Computed values

r2SCAN + dilute-defect thermodynamics predicts that HfAl in Cmcm, #63 (Al-rich by 0.2 at.%) (remark: this method missed its lab check on diffusion in compounds; a lower path may exist) has an effective activation energy at 300 °C of diffusion by the Al antisite-vacancy pair, formation plus migration (along a) of 3.92 eV and an effective activation energy at 300 °C of diffusion by the divacancy, formation plus migration (along a) of 5.54 eV.